Calculated properties

Task: estimate the DD-PBE0 on HSE06 geometries result for the point defect Ir_Al in sapphire (Al2O3) (+3 charge state, S = 3/2, symmetry close to C3).
Answer: net spin on all the Al atoms 0.03 electrons, net spin on all the Ir atoms 1.62 electrons and net spin on all the O atoms 1.35 electrons